P substituting for Al at the Σ5 (310)[001] symmetric tilt grain boundary in θ-CuAl2, number of solute atoms per unit GB area = 2.2 nm⁻²
functional: r2SCAN meta-GGA
remark: may include another fault beside the boundary
minimum P-Al distance: 2.44 Å
grain boundary expansion relative to the clean boundary, measured along the boundary normal: 0.05 Å